- Ag5SbPON (P1): r2SCAN+rVV10 density 7.62 g cm⁻³, signed distance to the hull of all other phases (positive above) 77 meV per atom, cohesive energy 3.68 eV atom⁻¹, DOS at EF 0.19 per eV per atom
- In2Si (C2/m), no spin: r2SCAN enthalpy of formation 0.01 eV atom⁻¹
- MnFeF6 (P-3): r2SCAN+U enthalpy of formation -2.69 eV atom⁻¹
- Cu3HgMnSbO6 (C2): r2SCANh enthalpy of formation -1.06 eV atom⁻¹
- CaFeO2 (P-42_1m): r2SCAN+U density 4.15 g cm⁻³, signed distance to the hull of all other phases (positive above) 35 meV per atom
- ZrTi2Co (Cmcm): r2SCAN with the coupling to phonons γ (r2SCAN) 23.71 mJ/(mol K²)
- Ti6GaGe (Fm-3m): r2SCAN shear modulus G 52 GPa, elastic modulus (E) 137 GPa
- HfNb3BiS (P4mm): r2SCAN net spin moment 0.00 μB per atom
- CdGa2O2 (P2_1/c): r2SCAN+rVV10 density 6.00 g cm⁻³, signed distance to the hull of all other phases (positive above) 23 meV per atom, cohesive energy 4.03 eV atom⁻¹, DOS at EF 0.07 per eV per atom
- AsSe2 (P2_1), scheme: MBD, parts: chains: HSE06 without dispersion (on r2SCAN+rVV10's structures) chain–chain binding energy at the plain HSE06 level (no dispersion) 42 meV/Å
- Cu2WS7 (Cm): r2SCAN+D4 density 3.83 g cm⁻³, signed distance to the hull of all other phases (positive above) 47 meV per atom
- NiPd2O3 (C2/c): r2SCAN+U enthalpy of formation -0.71 eV atom⁻¹
- Sc2Mg2N (P-3m1): r2SCAN (remark: the magnetic order is undecided) net spin moment 0.18 μB per atom
- D019 Fe3Ge (10-10) surface: r2SCAN specific surface energy 1.47 J/m²
- Zr6MnRu3Al2O2 (11-20) surface (R-3m): r2SCAN specific surface energy 1.95 J/m²
- B-V2O5 (C2/c): r2SCAN+rVV10 enthalpy of formation -2.48 eV atom⁻¹; vs measured: V2O5 (Pmmn): formation enthalpy = -373 kcal/mol, or -2.311 eV/atom (298 K)
- Co6PtAl (R-3m), double counting: fixed, bands: r2scan, kelvin: 600: r2SCAN+DMFT at 600 K with a fixed double counting percentage of magnetic-ion-derived states at the poorer edge of the DMFT gap Eg, reported as 0 if Eg is zero or set by a wide band 0.00 %
- TiCo3B (P4/mbm): r2SCAN density 7.52 g cm⁻³, signed distance to the hull of all other phases (positive above) 37 meV per atom, cohesive energy 5.39 eV atom⁻¹, DOS at EF 0.56 per eV per atom
- Pt5Ge2As3 (Pnma), no spin: r2SCAN+rVV10 calculated Eg 0.00 eV
- Ru2O3(SO3) (P2_1): r2SCAN+rVV10 density 5.20 g cm⁻³, signed distance to the hull of all other phases (positive above) 129 meV per atom, cohesive energy 4.83 eV atom⁻¹, DOS at EF 0.35 per eV per atom
- Cr2GaGe (Pmm2): r2SCAN density 6.20 g cm⁻³, signed distance to the hull of all other phases (positive above) 57 meV per atom, cohesive energy 3.44 eV atom⁻¹, DOS at EF 0.22 per eV per atom
- Cs2LiNbSe4 (C2): HSEsol calculated smallest direct gap 2.72 eV, calculated SOC-corrected band gap 2.71 eV, density 4.12 g cm⁻³, signed distance to the hull of all other phases (positive above) 8 meV per atom
- LaScSnO5 (Pbam): r2SCAN+rVV10 net spin moment 0.00 μB per atom
- Ta5B3 (Cmcm): r2SCAN enthalpy of formation -0.67 eV atom⁻¹